Crystal  Symmetry  System  Theory  Remark  Drop in κ_lat at room temperature [%]  Additional thermal resistivity at room temperature [m K/kW]
β-Ga2O3  No. 12  C in an interstitial position, charge +4, no free-carrier scattering, 1e20 defects/cm³, averaged over directions  HSE06 (partly with r2SCAN force constants) + T-matrix and Boltzmann transport  the same calculation in r2SCAN missed its lab check on dopants that give free carriers; the defect's scattering is probably a little low; probably a little high, from the phonon mesh; rough, as a distortion around the defect is nearly unstable  47  54
ZnO  -  Ni in an interstitial position, charge +2, 2 unpaired electrons, no free-carrier scattering, 1e20 defects/cm³, averaged over directions  PBEsol (partly with r2SCAN force constants) + T-matrix and Boltzmann transport  the same calculation in r2SCAN missed its lab check on dopants that give free carriers; the defect's scattering is probably a little low; leaves out scattering by the defect's spin or reorientation  38  13
AlN  -  Ti-on-Al substitution, neutral, 1 unpaired electron, 1e20 defects/cm³, averaged over directions  HSE06 (partly with r2SCAN force constants) + T-matrix and Boltzmann transport  the same calculation in r2SCAN missed its lab check; leaves out scattering by the defect's spin or reorientation  52  3.2
bixbyite In2O3  Ia-3  As on O's site, charge +3, As relaxed off the site, like an interstitial beside a vacancy, no free-carrier scattering, 1e20 defects/cm³  HSE06 (partly with r2SCAN force constants) + T-matrix and Boltzmann transport  the same calculation in r2SCAN missed its lab check on dopants that give free carriers; the defect's scattering is probably a little low  44  61
4H-SiC  P63mc  interstitial As, 4H polytype, neutral, 1 unpaired electron, 1e20 defects/cm³, averaged over directions  r2SCAN + T-matrix and Boltzmann transport  this method missed its lab check; leaves out scattering by the defect's spin or reorientation  67  4.7
zincblende BP  No. 216  Al in an interstitial position, charge +2, 1 unpaired electron, no free-carrier scattering, 1e20 defects/cm³  r2SCAN + T-matrix and Boltzmann transport  this method missed its lab check on dopants that give free carriers; leaves out scattering by the defect's spin or reorientation; the force constants are rough; sensitive to a small gap between the defect's levels  53  2.4
wurtzite GaN  P63mc  Pt on Ga's site, charge -1, 2 unpaired electrons, no free-carrier scattering, 1e20 defects/cm³, averaged over directions  PBEsol (partly with r2SCAN force constants) + T-matrix and Boltzmann transport  the same calculation in r2SCAN missed its lab check on dopants that give free carriers; the defect's scattering is probably a little low; leaves out scattering by the defect's spin or reorientation  73  12
cubic C  No. 227  substitutional Sr impurity, charge +1, 3 unpaired electrons, no free-carrier scattering, 1e20 defects/cm³  HSE06 (partly with r2SCAN force constants) + T-matrix and Boltzmann transport  the same calculation in r2SCAN missed its lab check on dopants that give free carriers; leaves out scattering by the defect's spin or reorientation; from a small supercell, whose images affect the defect strongly  83  1.9